MgHgSe2 (Cm), under an applied pressure of 4 GPa
functional: optB88-vdW
theoretical band gap: 0.77 eV

NiWHf2 (P4/mmm), at the lattice parameters of Ti2WNi
functional: HSE
remark: without LO-TO splitting
top optical phonon: 223 cm⁻¹

YHBr2 (P63/mmc)
functional: evGW0@PBEsol
theoretical smallest direct gap: 5.529 eV

Ag4CaP2 (Cmmm)
functional: HISS
remark: without LO-TO splitting
top optical phonon: 434 cm⁻¹

SnSr3BaGe3 (Pmm2)
functional: PET-MAD-S 1.6 (machine-learned potential)
remark: without LO-TO splitting
top optical phonon: 188 cm⁻¹

RhCaTlI6 (P312)
functional: PET-MAD-S 1.6 (machine-learned potential)
remark: without LO-TO splitting
top optical phonon: 198 cm⁻¹

Ti2Se (P63/mmc)
functional: r²SCAN
lowest optical phonon at the zone centre (negative if imaginary): 99.18 cm⁻¹

Ga3AlP2Sb2 (Cmm2), +1.5% uniaxial strain along [001]
functional: r²SCAN
volume: 24.5 Å³ per atom